DFT results

We ran r2SCAN meta-GGA on Cd₂HgZnSeTe₃ [Pmm2, orthorhombic] and found that its mean electron mass is 0.07 electron masses.
When RbNa₂Li₃P₂ [R3̄m, rhombohedral] is calculated with PBEsol+D3, the mean electron mass is 0.16 electron masses.
When MgCdZn₄Se₆ [P3m1, trigonal] (-2.25% uniaxial strain along [1-100], other dimensions held) is calculated with HSE06 hybrid DFT, the mean electron mass is 0.14 electron masses.
We ran DFT (PBEsol) on BaHfN₂ [P4/nmm, tetragonal] (remark: doubtful) and found that its mean electron mass is 0.27 electron masses.
When SC16 aluminum arsenide is calculated with DFT (PBEsol), the mean electron mass is 0.04 electron masses. When AlAs (F-43m) is measured, the electron mass is 0.71 m_e (density-of-states, X minimum).
When Rb₃VSeTe₃ [R3m, rhombohedral] is calculated with DFT-LDA, the mean electron mass is 0.99 electron masses.
We ran LDA+U on dicesium uranyl tetrachloride [C2/m, monoclinic] (+2.25% biaxial strain in the (001) plane, other dimensions held) (remark: doubtful) and found that its mean electron mass is 8.64 electron masses.
We ran SCC-DFTB+LJ (tight binding) on C₁₆H₁₂S₂ [P2₁, monoclinic] (remark: doubtful) and found that its mean electron mass is 8.26 electron masses.
When TlMgSbBr₆ [P3̄1m, trigonal] is calculated with SCAN+rVV10 (remark: doubtful: it relaxed to a cell whose proportions differ from the given one's by over 8%), the mean electron mass is 0.97 electron masses.
When BaAgN [C2/c, monoclinic] is calculated with DFT (PBEsol) (remark: doubtful: the gap is so narrow that the bands may be inverted), the mean electron mass is 0.22 electron masses.
When LiCN [Pnma] (+1.2% shear strain between [001] and [010]) is calculated with DFT (PBEsol), the mean electron mass is 1.34 electron masses.
When scheelite-type potassium pertechnetate [I4₁/a, tetragonal] (-0.8% biaxial strain in the (001) plane) is calculated with rSCAN, the mean electron mass is 2.65 electron masses.
We ran DFT-LDA on potassium hexafluoroantimonate [Fm3̄m, cubic] (+1.5% uniaxial strain along [001]) and found that its mean electron mass is 0.92 electron masses.
We ran DFT-LDA on C₄H₆Cl₁₀Si₄ [P1̄, triclinic] and found that its mean electron mass is 0.97 electron masses.
We ran HSE06 hybrid DFT on KMgSbBr₂Cl₄ [C2, monoclinic] and found that its mean electron mass is 1.16 electron masses.
When MnTiF6 [P-1] (-3% biaxial strain in the (010) plane) is calculated with HSE06 hybrid DFT (remark: doubtful), the mean electron mass is 5.69 electron masses.
We ran HSE06+D3 on GaSF [P3m1, trigonal] and found that its mean electron mass is 0.27 electron masses.
We ran AK13 on C₃₀H₂₀ [P1̄, triclinic] (at 1 GPa) (remark: doubtful) and found that its mean electron mass is 6.00 electron masses.
When Ge₂H₆O₂S [Cmcm, orthorhombic] is calculated with MGGAC, the mean electron mass is 0.80 electron masses.
When Ba2I3Br [P-3m1] is calculated with optB86b-vdW, the mean electron mass is 0.37 electron masses.
We ran rVV10 on C₇H₈Cl₂O₄ [C2, monoclinic] (remark: doubtful) and found that its mean electron mass is 5.10 electron masses.
When C10H10Cl2ZnN6O2 [P-1] is calculated with rVV10 (remark: doubtful), the mean electron mass is 4.36 electron masses.
When selenium dioxide [Pmc2₁, orthorhombic] (-1% biaxial strain in the (010) plane) is calculated with rev-vdW-DF2 (remark: doubtful: it relaxed to a cell whose proportions differ from the given one's by over 8%), the mean electron mass is 0.95 electron masses.
When Ba₂Pd₂SeS₃ [P1̄, triclinic] is calculated with HLE16, the mean electron mass is 0.76 electron masses.